Computed values

Q: What does r2SCAN+rVV10 shifted to the HSE06 gap give for BSe (boron monoselenide) (Fmm2, #42)?
A: The static refractive index n(0) is 2.53, the clamped-ion dielectric permittivity ε(∞) is 6.40, the 589 nm refractive index is 2.63, the Δn (long-wavelength limit) is 0.412, the Δn at 589 nm is 0.457 and the νd is 21.

Q: What does r2SCAN give for TiNbMn2 (P4/mmm, #123)?
A: The nearest-neighbour Nb–Mn distance is 2.61 Å and the nearest-neighbour Ti–Mn distance is 2.61 Å.

Task: estimate the r2SCAN result for CaZn2In (Pmma, #51).
Answer: shortest Zn–Zn bond length 2.60 Å, nearest-neighbour Zn–In distance 2.89 Å and nearest-neighbour Ca–Zn distance 3.03 Å

Task: estimate the r2SCAN result for MoCoZn (I4mm, #107).
Answer: average volume of molybdenum atoms by Bader partitioning 14.9 Å3, average volume of cobalt atoms by Bader partitioning 12.1 Å3 and average volume of zinc atoms by Bader partitioning 12.7 Å3